Calculated properties

Within DFT-r2SCAN, niobium(IV) oxide (space group I41/amd) is found to have a minimum plasma frequency over polarization directions of 2.02 eV, a second-highest principal plasma energy divided by the highest of 1, a flat-surface absorptance averaged over the solar spectrum of 39 %, a light transmittance τv of a layer of thickness 10 nm under daylight illumination of 57 %, a −Re(ε)/Im(ε) at a wavelength of 633 nm of 0.00 and a reflectivity at 633 nm of 72 %.

dysprosium sesquiselenide (space group Pnma) was studied in r²SCAN with independent particles and G0W0's gap, where absorption reaches 1 per μm (remark: 0.67 eV above the gap), where its photon energy at which the absorption coefficient reaches 1 μm⁻¹ equals 2.10 eV.

HfBeSi (space group P-6m2) was studied in r²SCAN+rVV10, from the Fermi surface, where its ⟨ħω_p⟩ equals 2.71 eV.

Within DFT-r2SCAN, CmScRh2 (space group P4/mmm) is found to have a mass per unit volume of 11.12 g cm⁻³, an E_hull (compound itself excluded from the hull) of 52 meV per atom, a cohesive energy of 5.54 eV atom⁻¹ and a density of states at the Fermi level of 0.41 per eV per atom.

Within DFT-HSE06, MnSnN2 (space group Pna21) is found to have a calculated electronic band gap of 1.43 eV.

Cs3As4P3 (space group R3) was studied in DD-r²SCANH with spin-orbit coupling, where its Eg^dir − Eg (DD-r2SCANH) equals 0.02 eV.

Within DFT-r2SCAN, the KZrS2 (0001) surface (space group R-3m) is found to have a WF of 2.19 eV.

Ag9Si2O8(NO3) (space group P1) was studied in BSE on r²SCAN, where its linear dichroism at the N 1s absorption edge equals 20.16 Mb and its BSE depth of the lowest-energy N K-edge XAS peak below the CBM equals 2.8 eV.

Ag2AlBSe4 (space group I-4) was studied in PBEsol, with HSE06's band energies, where its percentage of n-type resistivity due to acoustic-phonon scattering, rounded to the nearest 5% equals 10 %, its electron transport lifetime τtr equals 63 fs, its mobility of electrons along the most favourable axis, calculated with full matrix elements equals 740 cm2/V·s, its magnitude of the Seebeck coefficient at an electron concentration of 10¹⁸ cm⁻³ in that model equals 250 uV/K, its HSE06 electron DOS effective mass equals 0.17 m_e and its basal-plane electron mobility (tetragonal, trigonal or hexagonal crystal) equals 590 cm2/V·s.

La6TeO12 (space group R-3) (temperature: 900, bands: hse06, carriers: electrons, doping: 19) was studied in strained cells' stresses (r²SCAN), where its longitudinal modulus used as AMSET input equals 202 GPa.

Within r²SCAN+rVV10, CuNOF4 (space group P21/m) is found to have an average volume per atom of 11.8 Å^3/atom.

BaPbV2O7 (space group P21/c) was studied in r²SCAN+rVV10, where its pressure coefficient of the mean refractive index equals 21.74 10⁻³ per GPa, its largest stress-optical coefficient equals 13.44 per TPa, its maximum acousto-optic figure of merit M2 for longitudinal waves equals 24.82 10⁻¹⁵ s³/kg and its Brillouin figure (n⁷p²/ρv)_max equals 488 10⁻⁹ m² s/kg.

Within DFT-HSE06, Pt3SnO8 (space group P2/m) is found to have a calculated smallest direct gap of 1.62 eV, a calculated E_gap with SO coupling of 1.68 eV, a mass per unit volume of 10.50 g cm⁻³ and an E_hull (compound itself excluded from the hull) of 10 meV per atom.

Within G0W0@r²SCAN, MoB2S4 (space group P3m1) is found to have a calculated Eg,dir − Eg (G0W0, no excitonic effects) of 0.33 eV.

Within DFT-r2SCAN, the NdMnB4 (101) surface (space group Pbam) is found to have a WF of 3.53 eV.

Within DFT-r2SCAN, Zr3TiBe2B6 (space group P6/mmm) is found to have a mass per unit volume of 5.32 g cm⁻³, an E_hull (compound itself excluded from the hull) of 31 meV per atom, a cohesive energy of 6.39 eV atom⁻¹ and a density of states at the Fermi level of 0.24 per eV per atom.

Mg2PdCuSnSb (space group R3m) was studied in r²SCAN+rVV10, where its width of the transparency window above the lowest plasmon equals 0.00 eV, its width of the photon-energy interval showing hyperbolic behaviour equals 0.00 eV, its CIE 1976 a,b chroma equals 34, its CIE 1976 lightness (L*) equals 55, its CIELAB red–green component equals 32 and its yellowness (b*) equals -13.

Within the bands' velocities (r²SCAN, with PBEsol's spin-orbit correction), Ta2Mo4C3N3 (space group Amm2) is found to have a r2SCAN plasma energy including any spin-orbit correction of 2.82 eV.

NiAs-type nickel monoantimonide was studied in DFT-r2SCAN, where its modulus of rigidity equals 59 GPa and its Young's modulus of elasticity equals 153 GPa.

BaPbLa2Ga2O8 (space group P21) (temperature: 300) was studied in DFT-HSE06, where its κL along the highest-κL direction (HSE06, 300 K) equals 1.34 W m⁻¹ K⁻¹, its mean lattice contribution to the thermal conductivity at 300 K with all elements monoisotopic (Boltzmann equation, HSE06) equals 1.30 W m⁻¹ K⁻¹, its Γ_4ph/Γ_total of heat-carrying modes (300 K, BTE, HSE06) equals 10.2 %, its mean free path above which phonons carry half of the heat at 300 K (Boltzmann transport, HSE06) equals 23.1 nm, its lattice contribution to the a-axis thermal conductivity at 300 K (HSE06 + BTE) equals 1.32 W m⁻¹ K⁻¹ and its κph,b (300 K, HSE06 BTE) equals 1.30 W m⁻¹ K⁻¹.

Within r²SCAN+U, Pb3Cu2O4 (space group Im-3m) is found to have a modulus of rigidity of 6.8 GPa and a Young's modulus of elasticity of 19.1 GPa.

Within DFT-r2SCAN, Re3Ni (space group P63/mmc) is found to have a modulus of rigidity of 189 GPa and a Young's modulus of elasticity of 483 GPa.

Within Boltzmann equation in the hybrid HSE06, LuCuO2 (space group R-3m) (temperature: 300) is found to have a direction-averaged lattice thermal conductivity κ_lat at 300 K from the HSE06 phonon BTE of 27.08 W m⁻¹ K⁻¹, a smallest principal value of the lattice thermal conductivity tensor at 300 K (HSE06) of 23.4 W m⁻¹ K⁻¹, a κL anisotropy (max/min) at 300 K from the HSE06 phonon BTE of 1.47, a mean relative phonon linewidth at 300 K (BTE, HSE06) of 1.34 % and an off-diagonal fraction κOD/κL at 300 K from phonon Boltzmann transport at the HSE06 level of 0.34 %.

Within rev-vdW-DF2, lead(II) carbonate (space group R32) is found to have a calculated smallest direct gap of 3.55 eV. As measured, PbCO3 (Pnma) has a band gap of 4.4 eV.

Within r²SCAN+rVV10, HfGeSe3 (space group Pnma) is found to have a bulk elastic modulus of 26 GPa.

Within r²SCAN+rVV10, the (130) surface of CsFeAlH6 (space group C2/m) (no spin) is found to have a surface energy per unit area of 0.26 J/m^2.

Rb4Pt (space group Cmcm) was studied in r²SCAN+rVV10, from the Fermi surface, where its ⟨ħω_p⟩ equals 2.68 eV.

Within DFT-r2SCAN, AlSi2ON3 (space group P21/m) is found to have a mass per unit volume of 3.11 g cm⁻³, an E_hull (compound itself excluded from the hull) of 66 meV per atom and a cohesive energy of 6.04 eV atom⁻¹. Measurements on AlSi2ON3 (β, P63/m) find a density of 3.123 g/cm³ (calculated from lattice parameters).

Hf4Ni4Ga2SbAs (space group I-4) was studied in DFT-r2SCAN, where its average volume per atom equals 17.1 Å^3/atom.

PtAuTe4 (space group C2/m) was studied in r²SCAN+rVV10, where its average volume per atom equals 25.5 Å^3/atom.

Within r²SCAN+U, Lu3Ga3Mo2O12 (space group Ia-3d) is found to have a mass per unit volume of 7.77 g cm⁻³ and an E_hull (compound itself excluded from the hull) of -6 meV per atom.

Li2Ba3Zr(PO4)4 (space group P-1) was studied in DFT-r2SCAN, where its average volume per atom equals 14.6 Å^3/atom.